the reaction Ru(dmbd)* → Ru(CH3C(CH2)C(CH2)CH2)* + H* on Ru(10-15), dmbd: 2,3-dimethylbutadiene by harmonic transition-state theory on rev-vdW-DF2 (remark: this method missed its lab check on barriers; the barrier may be too low, as DFT didn't follow the whole path) -> log10 of the forward rate constant in s⁻¹ at 200 °C 10.0, log10 of the forward rate constant in s⁻¹ at 300 °C 10.5, log10 of the forward rate constant in s⁻¹ at 400 °C 10.9, log10(k_rev/s⁻¹) at 300 °C, per site at unit coverages 4.9
the reaction H2O* + Br* → HBr* + OH* on Mo(111) by harmonic transition-state theory on RPBE//rev-vdW-DF2 (remark: the saddle is mainly another motion than the bond's breaking) -> log10 of the forward rate constant in site⁻¹ s⁻¹ at 200 °C and unit coverages -3.3, log10 of the forward rate constant in site⁻¹ s⁻¹ at 300 °C and unit coverages -0.7, log10 of the forward rate constant in site⁻¹ s⁻¹ at 400 °C and unit coverages 1.2, log10(k_rev/s⁻¹) at 300 °C, per site at unit coverages 11.3